DFT results

We ran CHGNet 0.3.0 (machine-learned potential) on the (11-20) surface of AlInN2 [R3m] (8.2 Å film) and found that its surface energy is 0.8 J/m².
We ran GGA-PBE on orthorhombic IrTiO4(100) surface [No. 65] (12.8 Å slab) (remark: doubtful: it includes the strain energy of another functional's geometry) and found that its surface energy is 1.2 J/m².